crystal & method & remark & shortest distance to an Al atom at the most stable adsorption site [Å] & elevation above the unadsorbed surface's outermost atom at the energetically lowest site [Å] & net atomic charge from Bader analysis at the most stable site [e] & absolute value of the Hirshfeld-projected spin moment on the adatom, most stable site [μ_B] \\
\hline
isolated W adatom on Al(111) with 25% Pb in the top layer & r²SCAN+rVV10 & the adatom is metastable, as it's lower once it enters or rearranges the surface; the added element's arrangement is assumed & 2.51 & 0.39 & -1.97 & 0.69 \\